compound & system & method & remark & result \\
\hline
Sb substituted at the Zr position in non-crystalline Cu$_{50}$Zr$_{50}$ & arithmetic mean over sites & PBEsol on r2SCAN geometries & not checked against measurements; a learned potential made the glass; only 1 site gave a value; sites were chosen for an easy hop of the host's atom & binding energy with an adjacent zirconium vacancy, positive when binding is favorable 0.03 eV; migration energy for exchange with a neighbouring Zr vacancy 0.49 eV \\
V substituted at the Zr position in non-crystalline ZrB$_2$ & arithmetic mean over sites & PBEsol on r2SCAN geometries & not checked against measurements; a learned potential made the glass; some hops differ from the host atom's; sites were chosen for an easy hop of the host's atom & binding energy with an adjacent zirconium vacancy, positive when binding is favorable -0.11 eV; vacancy-hop activation energy relative to Zr self-diffusion (migration barrier difference minus binding energy) 0.48 eV \\
B substituted at the Zr position in non-crystalline ZrB$_2$ & arithmetic mean over sites & PBEsol on r2SCAN geometries & not checked against measurements; a learned potential made the glass; some hops differ from the host atom's; some hops don't start from their lowest state; sites were chosen for an easy hop of the host's atom & binding energy with an adjacent zirconium vacancy, positive when binding is favorable -0.02 eV; vacancy-hop activation energy relative to Zr self-diffusion (migration barrier difference minus binding energy) -0.58 eV \\
Sn on Zr's site in amorphous Cu50Zr50 & mean over sites & r²SCAN & not checked against measurements; a learned potential made the glass; only 1 site gave a value; sites were chosen for an easy hop of the host's atom & binding energy with an adjacent zirconium vacancy, positive when binding is favorable 0.11 eV; migration energy for exchange with a neighbouring Zr vacancy 0.50 eV \\
Pt on Zr's site in amorphous ZrB2 & mean over sites & r²SCAN & not checked against measurements; a learned potential made the glass; some hops differ from the host atom's; sites were chosen for an easy hop of the host's atom & binding energy with an adjacent zirconium vacancy, positive when binding is favorable 0.40 eV \\